Computed values

hexagonal TaSi2 in P6_222, Ti_Si, rich limits set by the pure elements or spontaneous vacancies, ignoring other compounds
functional: optB86b-vdW on r2SCAN geometries
remark: not checked against measurements
E_sol(Ti), Ta-rich, μ_Ti = E_bulk(Ti): 0.16 eV
E_sol(Ti), Si-rich, μ_Ti = E_bulk(Ti): 0.84 eV

tetragonal CuAl2 in I4/mcm, V_Cu–Ar complex, Ar next to 11 Al and 3 Cu, one Al atom moved from its own site to a site of Cu, including the vacancy's formation, Ar taken from Ar gas, removed Cu referred to the pure element
functional: RPBE on rescaled r2SCAN geometries
remark: not checked against measurements
solution energy E_sol excluding zero-point energy: 5.34 eV
impurity solution energy after r2SCAN zero-point correction: 5.37 eV

amorphous SiN:H containing 20 at.% hydrogen (modeled as Si44N62H26), one NO molecule, at one cell's lowest site, centred 2.8 Å from the nearest atom of the undisturbed glass, closest contact N to H 2.39 Å
functional: rev-vdW-DF2 on r2SCAN+rVV10 geometries
remark: not checked against measurements; the glass is a bond-switching model; the search can miss sites where the gas takes an electron or reacts
incorporation energy E_inc (free-gas reference, negative means bound): -0.47 eV

interstitial In solute atom in hydrogen-containing amorphous silicon nitride (SiN:H, 20% H), charge 0, mean over cells' lowest sites
functional: r2SCAN
remark: not checked against measurements; the glass is a bond-switching model; the guest binds to a flaw of the glass in some cells
insertion energy relative to bulk In: 1.85 eV
solution energy relative to a free In atom: -0.55 eV